DFT results

ordered Rb$_{0.5}$K$_{0.5}$TlTe (P-3m1) was studied in r2SCAN shifted to the HSE06 gap + SOC, where its RI at 589 nm (polarization ⊥ c) equals 4.06 and its refractive index n$_c$ at 589 nm equals 4.28.